First-principles data

crystal & space group & method & result \\
\hline
tetragonal GaGePt12Sn2 & I4/mmm, no. 139 & GGA-PBE & density 17.55 g/cm³; mean distance to the nearest neighbour 2.796 Å; lattice constant a 5.676 Å; lattice constant c 15.98 Å; mean distance from Ga to its 12 nearest neighbours 2.799 Å; mean distance from Ge to its 12 nearest neighbours 2.807 Å \\
monoclinic ordered YSc0.5Al0.5N2 & Cm, no. 8 & GGA-PBE & density 4.167 g/cm³; mean distance to the nearest neighbour 2.051 Å; lattice constant a 11.77 Å; lattice constant b 3.634 Å; lattice constant c 6.969 Å; β of the conventional cell 125.1 ° \\
monoclinic NbO10SbTaV & Pm, no. 6 & GGA-PBEsol & density 4.669 g/cm³; mean distance to the nearest neighbour 1.834 Å; lattice constant a 5.058 Å; lattice constant b 3.463 Å; lattice constant c 12.32 Å; β of the conventional cell 90.92 ° \\
YAl3P4 & Cm & GGA-PBE & density 2.613 g/cm³; mean distance to the nearest neighbour 2.424 Å; lattice constant a 14.96 Å; lattice constant b 4.007 Å; lattice constant c 7.041 Å; β of the conventional cell 117.8 ° \\